Simulation summary

| Compound | Symmetry | System | Method | Remark | Result |
|---|---|---|---|---|---|
| (110) intermetallic RuPtNi2Al4 surface | P4mm | 10.6 Å thick film | SCAN+rVV10 | - | DOS within ~0.2 eV of E_F 0.396 states/eV per atom |
| (100) intermetallic Fe3Al2 surface | Fdd2 | 8.6 Å thick film | r²SCAN | doubtful: the cells may differ in a second way, such as a distortion that only some of them made, so their differences needn't come from the stated change | DOS within ~0.2 eV of E_F 0.546 states/eV per atom; spin polarization near the Fermi level -40.55 %; highest spin magnetic moment among all atomic sites 2.710 μ_B |
| Ni4AgAl5 | P4/mmm | (110) surface, 4.1 Å film | PBEsol | doubtful | DOS within ~0.2 eV of E_F 0.558 states/eV per atom |
| intermetallic BaIr4In6 | - | (001)-oriented film, roughly 10 angstroms thick, using the ordered phase's crystallographic axes, outermost indium atoms replaced by gallium | optB88-vdW | - | DOS within ~0.2 eV of E_F 0.660 states/eV per atom |
| ordered Ta0.5Nb0.5W | P4/mmm | - | r²SCAN+SOC | - | DOS within ~0.2 eV of E_F 0.717 states/eV per atom; ⟨v_F⟩ 6.240 10⁵ m/s |
| (010) intermetallic BaPtBi3 surface | Pmn2_1 | 19.6 Å thick film | HSE06 | - | DOS within ~0.2 eV of E_F 0.364 states/eV per atom |
| HfZrTi2N4 | P4mm | (110) surface, 8.8 Å film | r²SCAN | - | DOS within ~0.2 eV of E_F 0.437 states/eV per atom |
| intermetallic Hf2Ta3 | - | (001)-oriented film, ≈9-Å-thick layer, film plane {433} in the underlying cubic frame, outermost Hf exchanged for Zr | WC | - | DOS within ~0.2 eV of E_F 1.192 states/eV per atom |
| (11-20) intermetallic AuCu2Sn3 surface | R-3 | 10.9 Å thick film | optB88-vdW | - | DOS within ~0.2 eV of E_F 0.404 states/eV per atom |
| (100) ordered In0.6Al0.4P surface | C2/m | 16.2 Å thick film | SOGGA | doubtful | DOS within ~0.2 eV of E_F 0.295 states/eV per atom |
| Zr2CoGe (zirconium cobalt germanide) | P2_1/m | (110) facet, 9.0 Å thick film | WC | - | DOS within ~0.2 eV of E_F 0.929 states/eV per atom |
| intermetallic Mn3Ga2Al2 | - | (100)-oriented film, thickness ≈ 8 Å, indices referred to the ordered cell | PBEsol | - | DOS within ~0.2 eV of E_F 0.651 states/eV per atom; spin polarization near the Fermi level -1.10 %; highest spin magnetic moment among all atomic sites 3.067 μ_B |